{"compound": "HgCd3S4", "space_group": "P3m1, #156", "method": "PET-OMAD-S (machine-learned potential)", "mean phonon thermal conductivity κph at a temperature of 300 K [W/m·K]": 3.218, "κph(300 K) perpendicular to the c axis [W/m·K]": 3.665, "κL along the c axis at 300 K [W/m·K]": 2.322, "average lattice thermal conductivity of the isotopically pure crystal at 300 K [W/m·K]": 3.293}
{"compound": "SnPt2Au", "space_group": "P4/mmm, #123", "method": "HSE06", "lowest optical phonon frequency at Γ (imaginary shown as negative) [1/cm]": 64.70}